According to HSE06, As in place of Si at the interface of SiO2 on Si(111), abrupt model (1.95×10¹⁴ per cm²) (remark: an idealized interface; this method failed its lab check) has an E_seg (from bulk Si) of -0.09 eV. At the r2SCAN level, tellurium sitting on arsenic or phosphorus sites where the In0.5Ga0.5P layer meets the underlying GaAs(001) (0.78×10¹⁴ per cm²) shows a ΔE_seg (GaAs bulk → interface) of -0.03 eV and a ΔE_seg (In0.5Ga0.5P bulk → interface) of -0.01 eV. At the r2SCAN level, Cl as an interstitial at the interface of SiO2 on 4H-SiC(0001) (1.74×10¹⁴ per cm²) (remark: a nearly equal site gives another shift; an idealized interface; this method failed its lab check) shows an E_interface − E_bulk(4H-SiC) of the dopant of -5.77 eV and a ΔV_dopant (electron energy, SiO2 − SiC) of -0.07 eV. According to r2SCAN, aluminum contact on silicon, Al(001)/Si(001), with germanium replacing silicon at the interface (1.69×10¹⁴ per cm²) (remark: the contact is strongly strained; an idealized interface; this method failed its lab check) has an E_seg (from bulk Si) of -0.19 eV. At the r2SCAN level, In_Si substitutional defect at the C54 TiSi2(111)/Si(001) interface (1.12×10¹⁴ per cm²) (remark: a nearly equal site gives another shift; an idealized interface; this method failed its lab check) shows an E_seg (from bulk Si) of -1.17 eV, an E_seg (bulk C54-TiSi2 → interface) of -1.57 eV, a difference in impurity formation energy, bulk C54-TiSi2 minus bulk Si of 0.40 eV and a change in n-type Schottky barrier height (doped − undoped) of 0.11 eV. At the r2SCAN level, substitutional Mo on the Ti site at the TiSi(101)/Si(001) interface (0.84×10¹⁴ per cm²) (remark: an idealized interface; this method failed its lab check) shows a ΔE_seg (TiSi bulk → interface) of -0.14 eV and a change in n-type Schottky barrier height (doped − undoped) of -0.04 eV. At the HSE06 level, substitutional Ga on the Si site at the WSi2(110)/Si(001) interface (1.12×10¹⁴ per cm²) (remark: an idealized interface; the same calculation in r2SCAN failed its lab check) shows an E_seg (from bulk Si) of -1.36 eV, a ΔE_seg (WSi2 bulk → interface) of -0.95 eV, a partitioning energy (bulk WSi2 minus bulk Si) of -0.41 eV and a change in n-type Schottky barrier height (doped − undoped) of -0.07 eV. According to r2SCAN, C in place of Si at the interface of CoSi2(111) on Si(111), type A (0.65×10¹⁴ per cm²) (remark: another sort of site lies lower; the contact is strongly strained; an idealized interface; this method failed its lab check) has an E_seg (from bulk Si) of -0.07 eV and a ΔE_seg (CoSi2 bulk → interface) of -1.89 eV. According to r2SCAN, antimony substituting for nitrogen at the Pd(001)/GaN(0001) interface (1.42×10¹⁴ per cm²) (remark: the reference site may not be converged; a lone dopant may differ; an idealized interface; this method failed its lab check on Si and Ge) has a ΔE_seg (GaN bulk → interface) of -5.58 eV. According to r2SCAN, Ga substituting for Ge or Si at the Si/Si0.75Ge0.25(001) interface (0.83×10¹⁴ per cm²) (remark: the alloy is an ordered stand-in) has a ΔE_seg (Si0.75Ge0.25 bulk → interface) of 0.03 eV and an E_seg (from bulk Si) of -0.10 eV. At the HSE06 level, In0.5Al0.5As on InP(001) with Cl incorporated interstitially at the interface (1.43×10¹⁴ per cm²) (remark: a nearly equal site gives another shift) shows a ΔE_seg (In0.5Al0.5As bulk → interface) of 0.10 eV and a change in band lineup (In0.5Al0.5As minus InP) of -0.06 eV. At the r2SCAN level, aluminum contact on silicon, Al(001) on Si(001), with interstitial fluorine at the interface (0.42×10¹⁴ per cm²) (remark: another sort of site lies lower; the contact is strongly strained; an idealized interface; this method failed its lab check) shows an E_seg (from bulk Si) of -1.95 eV and an E_seg (from bulk Al) of -1.66 eV. According to HSE06, substitutional Al on the Si site at the MoSi2(110)/Si(111) interface (1.95×10¹⁴ per cm²) (remark: the contact is strongly strained; an idealized interface; the same calculation in r2SCAN failed its lab check) has an E_seg (from bulk Si) of -1.29 eV, a ΔE_seg (MoSi2 bulk → interface) of -0.25 eV and a partitioning energy (bulk MoSi2 minus bulk Si) of -1.05 eV. At the r2SCAN level, substitutional In on the Si site at the TiSi(101)/Si(001) interface (0.84×10¹⁴ per cm²) (remark: an idealized interface; this method failed its lab check) shows an E_seg (from bulk Si) of -1.11 eV, a ΔE_seg (TiSi bulk → interface) of -1.71 eV and a change in n-type Schottky barrier height (doped − undoped) of 0.01 eV. At the r2SCAN level, substitutional As on the Ge site at the NiGe(010)/Ge(001) interface (1.55×10¹⁴ per cm²) (remark: the reference site may not be converged; an idealized interface; this method failed its lab check) shows an E_seg (from bulk Ge) of -0.79 eV, a ΔE_seg (NiGe bulk → interface) of -0.20 eV and a partitioning energy (bulk NiGe minus bulk Ge) of -0.59 eV. According to r2SCAN, tellurium sitting on arsenic or phosphorus sites where the In0.5Al0.5As layer meets the underlying InP(001) (1.43×10¹⁴ per cm²) has a ΔE_seg (InP bulk → interface) of 0.00 eV, a ΔE_seg (In0.5Al0.5As bulk → interface) of -0.11 eV and a dopant energy in bulk In0.5Al0.5As relative to bulk InP of 0.11 eV.